Simulation summary

Crystal & Symmetry & Theory & Result \\
\hline
Ba2Sc2Bi2As & #139 & r2SCAN+rVV10 & mean Bader basin volume (Ba) 32.8 Å³; mean Bader basin volume (Sc) 13.1 Å³; mean Bader basin volume (Bi) 54.5 Å³; mean Bader basin volume (As) 30.6 Å³ \\
C10H10N2O2 & #14 & r2SCAN+rVV10 & energy above hull 230 meV/atom; cohesive energy 4.99 eV/atom; density 1.40 g/cm³ \\
Mg2Rh2In & #71 & r²SCAN & unscreened plasma energy of free electrons 4.49 eV; least unscreened plasma energy over polarisations 3.82 eV; lowest plasmon 13.87 eV; plasmonic quality −ε1/ε2 at 633 nm 0.22; sunlight absorbed by an opaque piece 42 %; daylight through a 10 nm film 30 % \\
La2Ir3ZnGa4 & #115 & r²SCAN & volume 19.1 Å³/atom \\